Calculated properties

hydroxylated monoclinic HfO2(-111), with 2.3 terminal OH and 2.3 bridging OH per nm², surface Hf atom (bonded to 5 O, and to O of the adsorbate; 1.6 Å below the adsorbate-free surface's top heavy atom) beside intact adsorbed CF3COOH, coverage 0.76 per nm² by HSE06 ΔSCF on r2SCAN+rVV10 geometries (remark: its lab check passed, but had no case like this; its calibration, in a metal, may not carry over; at best metastable, as a reacted form is lower; a bond of the surface opens; less sure for a transition metal in a compound) → core-level Hf 4f7/2 binding energy (from the vacuum level of the adsorbate-free surface, calibrated to one measured line) 21.28 eV